Calculated properties

r²SCAN with HSE06 band edges gives interstitial H in Zn2GeSiN4 (I-4) a transition level (+/-) above Ev of 3.30 eV and a transition level (+/-) below Ec of 0.71 eV. DD-RSH-CAM predicts that Si on Ga's site in CaGa2O4 (P21/c) (site 4e at 0.29 0.61 0.62) has a donor level (+/0) above Ev of 6.76 eV and a donor ionization energy (+/0) of 0.05 eV.